First-principles data

Q: What does r²SCAN give for Ba3Cu4Zn2 (C2/m)?
A: The interband imaginary permittivity ε″ at 3 eV is 5.9 and the interband imaginary permittivity ε″ at 5 eV is 3.3.